DFT results

| formula | space group | case | theory | remark | γ_surf [J m⁻²] |
|---|---|---|---|---|---|
| NbAs₂ (niobium diarsenide) | C2/m | (100)-oriented surface, film thickness 12.3 Å | DFT (LDA) | doubtful: it includes the strain energy of another functional's geometry | 1.73 |
| InGaP2 | Pmn21 | (100) surface, 4.0 Å film | DFT-PBE | doubtful: it includes the strain energy of another functional's geometry | 0.47 |